α-divanadium carbide, at 300 K
functional: r2SCAN
remark: metallic, and in good metals electrons carry most of the heat; the lattice part leaves out scattering by electrons, so may be too high
Wiedemann–Franz estimate of κ_e at T = 300 K: 15 W/mK
phonon thermal conductivity in the a direction inside one 100 nm grain: 27 W/mK
lattice contribution to the thermal conductivity along b within one grain of size 100 nm: 23 W/mK
lattice thermal conductivity along the c axis within a single 100 nm grain: 31 W/mK

W2C (P-31m), at 300 K
functional: r2SCAN
remark: metallic, and in good metals electrons carry most of the heat; the lattice part leaves out scattering by electrons, so may be too high
Wiedemann–Franz estimate of κ_e at T = 300 K: 16 W/mK
lattice thermal conductivity κ_L: 13 W/mK
lattice contribution to thermal conductivity in the isotopically pure limit: 14 W/mK
lattice contribution to the thermal conductivity with 100 nm grains: 8.4 W/mK
phonon thermal diffusivity D_ph: 5.0 mm²/s
constant-volume volumetric heat capacity ρc_v: 2.63 MJ/(m³ K)
anharmonic phonon linewidth as a percentage of phonon frequency (weighted by heat capacity): 0.30
expt.: W2C (phase not stated): thermal conductivity = 29 W/(m K) (298 K)